Computed values

CuInSiS4 in I-4, tetragonal, neutral copper vacancy defect | r2SCAN with the RPA's correction | V_Cu formation energy (RPA-corrected): 1.47 eV
Y2MoO5 in Pnma, orthorhombic | r2SCAN | maximum local magnetic moment: 1.10 μB | μ_0M_s: 0.00 T | FM stabilisation energy against the most favourable competing order: -12 meV per magnetic atom